| Formula | Space group | Method | Remark | Result | lab value |
|---|---|---|---|---|---|
| Er-Mo compound ErMo<sub>3</sub> | P2<sub>1</sub>/m | DFT-r2SCAN | 4f moments left out | highest magnetic moment on any atom 0.15 Bohr magnetons; saturation magnetization 0.00 T; magnitude of the spin polarisation P at the Fermi energy 2 % | - |
| Cu<sub>2</sub>Au<sub>4</sub>O<sub>3</sub> (copper gold oxide) | C2 | DFT-r2SCAN | the magnetic order is undecided | highest magnetic moment on any atom 0.92 Bohr magnetons; saturation magnetization 0.00 T; magnitude of the spin polarisation P at the Fermi energy 0.00 %; FM stabilisation energy against the most favourable competing order -35 meV per magnetic atom | - |
| Ba3Ni2O5 | Cmce | r²SCAN+U | - | highest magnetic moment on any atom 1.46 Bohr magnetons; saturation magnetization 0.00 T; FM stabilisation energy against the most favourable competing order -161 meV per magnetic atom | - |
| Na-ordered P2-NaCo2O4 | Pmmn, no. 59 | r²SCAN+U | - | highest magnetic moment on any atom 1.05 Bohr magnetons; saturation magnetization 0.00 T; FM stabilisation energy against the most favourable competing order -18 meV per magnetic atom | Na0.5CoO2 (alloy, Pmmn): ordered moment = 0.34 μB (for Co, Co1 site (larger moment), low temperature, neutron diffraction) |